Simulation summary

We ran DFT (r2SCAN) on slip on (100) with slip vector [001] in RhAl in No. 221 and found that its magnitude of the slip vector is 2.979 angstrom.
We ran DFT (PBEsol) on L10 PdZn (remark: not checked against measurements) and found that its Fermi surface area (both spin channels included) is 28.2 Å⁻², its average Fermi velocity is 11.8 ×10⁵ m/s and its N(EF) is 0.209 states/(eV atom).
When the band of the rock of CH3 bonded to Si (the higher in wavenumber of 2 such; 3 modes per cell) at the reacting site after the step O-H* + SiMe3(NMe2) → O-SiMe3* + HNMe2 on amorphous Al2O3 with 7.2 OH per nm² (1.1 nm² cell) is calculated with DFT (PBEsol) (remark: not checked against measurements; one small patch, and a learned potential made the glass; the product may have lower forms; rough, from few k-points), the infrared band strength per cell, summed over the two in-plane axes is 240 km/mol.
When the reaction [C2H6N]* + Ru(EtCp)2 → EtCp* + [C2H6N]Ru(EtCp) (Ru(EtCp)2 = bis(ethylcyclopentadienyl)ruthenium) at a full inhibitor layer of bis(dimethylamino)dimethylsilane (bound by SiMe2(NMe2)2 → SiC4H12N* + C2H6N*; 1.1 per nm²) on clean TiN(100) (1.78 nm² cell) is calculated with r2SCAN+rVV10 (remark: not checked against measurements; from a constrained structure, not a true saddle), the ETS relative to the separated reactants is 3.30 eV and the ΔE‡ (from the adsorbed state) is 4.08 eV.
We ran r2SCAN+rVV10 on a 4-atom Ni cluster on single-layer hexagonal BN (lowest form found, unreacted with the surface) (remark: this method missed its lab check) and found that its island binding energy per atom with respect to well-separated adatoms (> 0 if bound) is 1.73 eV, its detachment energy of one atom to an isolated adatom is 2.49 eV, its energy per metal atom referenced to the bulk phase of the metal is 2.46 eV, its cohesive energy per atom of the adsorbed cluster, including its bonding to the surface, vs. free atoms (positive = bound) is 2.39 eV and its fragmentation energy into adsorbed clusters of 2 and 2 atoms is 2.87 eV.
We ran DFT (r2SCAN) on Al replacing Si neighboring S replacing O (Al_{Si}–S_{O}) in quartz (SiO2) in No. 154 (charge 0, C1 symmetry, atom: the defect's Al, with 3 O and 1 S as neighbours) and found that its single-atom spring constant k_max along the stiffest direction with all other atoms clamped is 40.7 eV/Å², its on-site force constant along the intermediate principal axis (all other atoms fixed) is 33.5 eV/Å² and its self-force constant along the softest principal axis with the rest of the lattice frozen is 10.5 eV/Å².
We ran DD-r2SCAN on substitutional Pt (Pt_{Si}) in diamond cubic Si in No. 227 (net spin 0 μB at charge 0 and 1 μB at charge -1) (remark: the spin is unsure; the carrier changes its orbital on the way; such barriers missed their lab check, and real ones can be far lower) and found that its Marcus barrier for electron capture in charge state 0 is 0.05 eV.
When the conversion of aqueous [Au(H2O)2]⁺ and CH2N5⁻ into dissolved [Au(CH2N5)(H2O)] plus H2O (ligand, in any protonation state: 5-aminotetrazolate) is calculated with ωB97M-V/C-PCM//B3LYP-D4 with no outer waters (remark: the same calculation in ωB97M-V/SMD missed its lab check), the log10 K_assoc at T = 25 °C is 18.0.
We ran HSE06-D3(BJ)//r2SCAN+rVV10 with a ωB97M-V cluster correction on the reaction Si-H* + Ru(EtCp)2 → Si-Ru(EtCp)* + EtCpH (Ru(EtCp)2 = bis(ethylcyclopentadienyl)ruthenium) on 4H-SiC(0001) surface with each outermost Si atom capped by a single H (0.98 nm² cell) (remark: not checked against measurements; on the hexagonally stacked one of this polytype's two terraces) and found that its reaction energy between isolated reactants and isolated products is 1.52 eV.
We ran r2SCAN+rVV10 on single Re atom on freestanding 1H-WS2 monolayer with an S divacancy formed by removing the top and bottom S atoms of one column (where it lands) (remark: this method missed its lab check) and found that its distance from the sheet's mid-plane is 1.95 angstrom.
When the aqueous conversion of [V(NH3)(H2O)5]³⁺ (octahedral, triplet) to [V(NH3)(H2O)6]³⁺ (capped octahedral, triplet) (balanced by liquid water) is calculated with LC-ωPBE-D3(BJ)/SMD//B3LYP-D4 with no outer waters (remark: not checked against measurements), the standard Gibbs energy difference (products − reactants) at 25 °C is 40.9 kJ/mol.
When MoO2Br2 in Cc is calculated with r2SCAN+rVV10//rev-vdW-DF2 (remark: not checked against measurements; has imaginary modes), the ΔGf at 200 °C (harmonic phonons) relative to solid Mo, O2(g) at 1 bar and Br2(g) at 1 bar is -1.211 eV atom⁻¹, the ΔGf at 300 °C (harmonic phonons) relative to solid Mo, O2(g) at 1 bar and Br2(g) at 1 bar is -1.145 eV atom⁻¹ and the ΔGf at 400 °C (harmonic phonons) relative to solid Mo, O2(g) at 1 bar and Br2(g) at 1 bar is -1.081 eV atom⁻¹.
We ran ωB97M-V/SMD//B3LYP-D4 on the fourth transition state in the aqueous cleavage of the Si-O bond of Si(OSiH3)(OH)2-OSiH3 (a cluster model of SiO2) by water (helped by F⁻) (3 further explicit waters, etchant at 1 mol/L, associative path; at this point: Si-O breaks) and found that its Si–O(leaving group) Wiberg bond index is 0.23, its IAO charge on the central Si atom is 1.88 e and its net atomic charge of the leaving O from IAO population analysis is -0.87 e.
We ran optB88-vdW//rev-vdW-DF2 on AlHCl2 adsorbed on the Al/Sc termination of Al3Sc(111) (remark: the same calculation in rev-vdW-DF2 missed its lab check on binding energies) and found that its ΔG_ads (harmonic approximation, 200 °C, 10 Pa) is -0.47 eV, its ΔG_ads (harmonic approximation, 300 °C, 10 Pa) is -0.22 eV and its ΔG_ads (harmonic approximation, 400 °C, 10 Pa) is 0.03 eV.
When the gas-phase reaction NbPhF4 → NbF4 + Ph is calculated with PBE0-D3(BJ), the d(Nb-C) to the leaving ligand in the reactant is 2.122 angstrom, the total Wiberg-Mayer bond order to the leaving ligand is 0.90, the relaxed force constant of the cleaved bond, before cleavage is 224 N/m, the net Bader charge on the leaving group in the reactant is -0.30 e and the bond snapping energy (electronic, unrelaxed fragments) is 348 kJ/mol.
We ran rev-vdW-DF2 on the reaction SiBr2* → SiBr* + Br* on Si-terminated NbSi2(10-12) (remark: this method missed its lab check) and found that its activation barrier relative to the adsorbed reactant is 0.06 eV and its ETS relative to the gas-phase reactant is -2.05 eV.
We ran DFT (r2SCAN) on an O vacancy (charge +1; the missing O was bonded to 2 In and 2 Zn; nearest metals In at 2.3 Å, In at 2.3 Å, Zn at 2.7 Å, Zn at 3.1 Å and In at 3.7 Å) in amorphous In-Ga-Zn oxide (In:Ga:Zn = 2:1:2) (remark: not checked against measurements; a learned potential made the glass; it may ionize in a larger cell; this form is never the stable one in HSE06) and found that its root-mean-square width of the entire electron spin resonance spectrum arising from indium, gallium and hydrogen hyperfine interactions is 379.6 mT, its residual In, Ga and H hyperfine-induced ESR width without the dominant nucleus (SD of the full spectrum about its centre) is 55.6 mT and its spin PR (fraction of the ~160-atom supercell) is 0.069.
We ran RPBE ΔSCF on r2SCAN+rVV10 geometries on a surface Al atom (bonded to 6 Ru and 2 Al, and to 2 F of the adsorbate; 0.2 Å above the adsorbate-free surface's top heavy atom) beside reacted SF6 (split into F3S (on Ru), 2 × F (on Al and Ru) and F (on Al)) on clean RuAl(110) (coverage 1.00 per nm²) (remark: its lab check passed, but had no case like this; other products may be lower) and found that its binding energy offset of the aluminum 2p3/2 photoemission peak from the substrate's own peak is 1.36 eV.
When an isolated system of one neutral magnesium atom and one neutral calcium atom (lowest electronic state found, the interaction energy over the bare nuclei's repulsion) is calculated with scalar-relativistic r2SCAN (remark: not checked against measurements), the V(r)/[Z₁Z₂e²/(4πε₀r)] at a separation of 0.125 Å is 0.431, the V(r)/[Z₁Z₂e²/(4πε₀r)] at a separation of 0.15 Å is 0.377, the V(r)/[Z₁Z₂e²/(4πε₀r)] at a separation of 0.2 Å is 0.290, the V(r)/[Z₁Z₂e²/(4πε₀r)] at a separation of 0.25 Å is 0.227, the V(r)/[Z₁Z₂e²/(4πε₀r)] at a separation of 0.3 Å is 0.184 and the V(r)/[Z₁Z₂e²/(4πε₀r)] at a separation of 0.35 Å is 0.154.
We ran r2SCAN+rVV10 on a C atom (in C6H18N3Zr; bonded to 3 H and N; one of 6 alike) of the adsorbed product of the step O-H* + Zr(NMe2)4 → O-Zr(NMe2)3* + HNMe2 on hydroxylated monoclinic HfO2(-111), with 2.3 terminal OH and 2.3 bridging OH per nm² (coverage 0.76 per nm²) (remark: the product may have lower forms) and found that its smallest bonded C–H distance is 1.09 angstrom, its d_max(C–H) is 1.10 angstrom, its d_C-N is 1.46 angstrom and its vertical distance above the highest heavy atom of the adsorbate-free surface is 3.4 angstrom.
When Al(C2H5)2Cl adsorbed on the Al/Co termination of CoAl(110) is calculated with detailed balance with unit sticking on optB88-vdW//rev-vdW-DF2 (remark: the same calculation in rev-vdW-DF2 missed its lab check on binding energies), the log10(k_des/s⁻¹) at 200 °C is -0.5, the log10(k_des/s⁻¹) at 300 °C is 2.7 and the log10(k_des/s⁻¹) at 400 °C is 5.0.
We ran DFT (r2SCAN) on a Zn atom (neighbours O at 1.99, 2.03, 2.08 and 2.09 Å; H at 1.83 Å; nearest metal Zn at 2.93 Å; 1.83 Å from the defect) at interstitial H (charge -1; as H on metal; nearest metals Zn at 1.8 Å, In at 1.9 Å, Zn at 2.7 Å, Ga at 2.7 Å and In at 2.8 Å) in amorphous InGaZnO4 of low density (5.24 g/cm³) (remark: not checked against measurements; a learned potential made the glass; usually not the lowest form at this charge; includes a lasting rearrangement of the glass; without the cell's charged background, about 0.2 eV higher per unit of positive charge; with the core hole its sign may differ) and found that its initial-state Zn 1s binding energy relative to the average for zinc in the defect-free film is -0.16 eV and its initial-state Zn 1s core-level binding energy shift relative to the same atom in the defect-free structure is 0.19 eV.
We ran r2SCAN+rVV10 on a free-standing (110) film of 6 cation layers cut from tetragonal (P42/nmc) Hf0.5Zr0.5O2 (indexed on a 3.6 × 3.6 × 5.2 Å cell, Hf and Zr in alternate planes, with 1 NH3 taken up on each face per 26 Å² cell) (remark: not checked against measurements; it may have no barrier to the lower form; only metastable) and found that its interlayer spacing between cation layers 1 and 2 (numbered from the surface, averaged over both faces) is 2.569 angstrom, its interlayer spacing between cation layers 2 and 3 (numbered from the surface, averaged over both faces) is 2.502 angstrom and its interlayer spacing between cation layers 3 and 4 (numbered from the surface, averaged over both faces) is 2.594 angstrom.
When GaN:Ca,Ti (8.33 and 8.33 cat%, respectively), layered hexagonal structure with the layers fixed flat (stress-free, one quasi-random Ga40Ca4Ti4N48 cell) is calculated with DFT (r2SCAN) (remark: not checked against measurements), the energy referenced to the wurtzite polymorph is 359.5 meV per formula unit.